Formula  Space group  Case  Theory  Result
RhSrBaH₅  Imm2, No. 44  +2.4% [100] uniaxial strain  MS2  calculated minimum direct band gap 0.808 eV
NbTaSr₄N₂O₆  Amm2, No. 38  -  r2SCAN meta-GGA  atomic volume 15 Å³/atom
Al₃InBAs₅  Cm, No. 8  -  MACE-MPA-0 (machine-learned potential)  Hill shear modulus 31.19 GPa; modulus of elasticity (Hill average) 81.88 GPa; Poisson's ratio ν_H in the Hill approximation 0.313; empirical Vickers hardness estimate 4.709 GPa; polycrystalline longitudinal sound velocity 5.165 km/s; polycrystalline transverse sound velocity 2.697 km/s
AlInPSb  Pmmm, No. 47  -  WC  calculated energy band gap 0.0 eV